Computed values

crystal  symmetry  system  functional  result  experimental value
Si2As3PO14  P1, triclinic  +2% biaxial strain in the (001) plane  DFT-PBEsol  volume 11 Å³ per atom  -
SiO2  P6222  +3% shear strain between [11-20] and [1-100]  r2SCAN+D4  theoretical band gap 6.1 eV  unstrained SiO2 (quartz, P3121): band gap 9.0 eV (approximate)